DFT results

ordered Zn0.5Hg0.5S0.5Te0.5 [R3m, #160] / PBE (remark: doubtful: it includes the strain energy of another functional's geometry) / heat of formation: -0.36 eV/atom
Fe4Ni3 [Immm, #71], biaxial ε_∥ = -2.4%, (001) plane / PBEsol / calculated band gap: 0.00 eV
Cu3Se2 [P4mm] / PBEsol / unit cell dimension a: 3.780 angstrom / c: 5.671 angstrom / D_calc: 7.143 g/cc / average nearest-neighbor distance ⟨d_NN⟩: 2.428 angstrom; vs expt.: Cu3Se2 (umangite, P-421m): density = 6.59 g/cm³ (calculated from unit cell, X-ray cell)
Mg2ZrGeO6 [Pmm2, #25] / TPSS / calculated E_g^dir: 3.023 eV